At the DFT-r2SCAN level, Ca5Pt2In (I4/mcm) shows a DOS at EF with SOC of 0.31 per eV per atom.
According to DFT-r2SCAN, orthorhombic PtTi3O (Cmcm) has a bare plasma frequency ωpl of 3.09 eV, an rms electron group velocity at EF of 2.67 ×10⁵ m/s, an electrical resistivity times electron MFP of 14.7 ×10⁻¹⁶ Ω m², a lowest Drude plasma frequency of 2.32 eV, a max. plasma freq. of 3.70 eV and a ρλ along the most favorable axis of 11.1 ×10⁻¹⁶ Ω m².
According to DFT-r2SCAN, monoclinic Ag3Cu4 (C2/m) has a Cu 3d partial density of states at the Fermi level per eV per Cu atom of 0.088 and an Ag 4d partial density of states at the Fermi level per eV per Ag atom of 0.043.
At the r²SCAN+rVV10 level, orthorhombic Sn2AgTe3 (Immm) shows a bulk elastic modulus of 54 GPa.
According to r²SCAN+rVV10, C16H16BrNO5 (P21) has a mean C Bader volume of 8.9 Å^3, a mean H Bader volume of 5.9 Å^3, a mean O Bader volume of 15.0 Å^3, a mean N Bader volume of 13.8 Å^3 and a mean Br Bader volume of 37.1 Å^3.
At the DFT-r2SCAN level, Ca2HfSnN4 (P2/m) shows a hole eff. mass (b direction) of 0.31 m_0, a hole effective mass along [101] of 0.74 m_0 and a mh* at 2° from [10−1] of 2.7 m_0.
At the DFT-HSE06 level, rhombohedral MoY3Na4O8 (R-3m) shows a magnitude of the largest Mo magnetic moment within atomic spheres of 1.81 Bohr magnetons.
According to DFT-r2SCAN, orthorhombic Ce (Cmcm) has a Ce 5d electron count per atom (filled states) of 2.6, an occupied Ce 5d band centre relative to EF of -1.25 eV, a Ce 4f electron count per atom (filled states) of 1.1 and an occupied Ce 4f band centre relative to EF of -0.53 eV.
At the r²SCAN+rVV10 level, SnGe2S6 (C2/c) shows a G-modulus of 15.9 GPa, a Young's modulus E of 39.6 GPa, a Poisson's ratio (μ) of 0.24, a D_calc of 3.46 g cm⁻³, a bulk modulus under hydrostatic loading of 25.0 GPa and an elastic anisotropy (universal index) of 2.0.
At the DFT-r2SCAN level, Cr2RhC (R3m) shows a distance between the nearest chromium and carbon atoms of 1.96 Å and a distance between the nearest chromium and rhodium atoms of 2.63 Å.
At the DFT-r2SCAN level, tetragonal Pt2RhRu (I-4m2) shows an interband part of Im ε(ω) at a photon energy of 0.5 eV of 155, an interband part of Im ε(ω) at a photon energy of 0.75 eV of 209, an interband part of Im ε(ω) at a photon energy of 1 eV of 101, an interband part of Im ε(ω) at a photon energy of 1.25 eV of 61, an interband part of Im ε(ω) at a photon energy of 1.5 eV of 48 and an interband part of Im ε(ω) at a photon energy of 2 eV of 32.
At the DFT-r2SCAN level, tetragonal Ir2Ti2Mg (P4/mbm) shows an interband part of Im ε(ω) at a photon energy of 0.5 eV of 41, an interband part of Im ε(ω) at a photon energy of 0.75 eV of 22, an interband part of Im ε(ω) at a photon energy of 1 eV of 19, an interband part of Im ε(ω) at a photon energy of 1.25 eV of 17, an interband part of Im ε(ω) at a photon energy of 1.5 eV of 18 and an interband part of Im ε(ω) at a photon energy of 2 eV of 23.
At the DFT-r2SCAN level, orthorhombic Mo3LiRbO10 (Pnma) shows an effective mass of electrons along the crystallographic b axis of 0.84 m_0.
At the DFT-r2SCAN level, orthorhombic Ru6TaHf5 (Immm) shows an enthalpy of formation of -0.78 eV atom⁻¹.
At the r²SCAN+rVV10 level, cubic PaAlBa2S6 (Fm-3m) shows a cell volume per atom of 24.5 Å^3/atom.
At the DFT-r2SCAN level, Ag3Cu3P2S8 (P1) shows a band gap pressure coefficient of 51.1 meV/GPa, a computed band gap volume deformation potential of -3.64 eV, a computed direct band gap deformation potential ∂Eg,dir/∂ln V of -4.13 eV and a bulk modulus under hydrostatic loading of 71.2 GPa.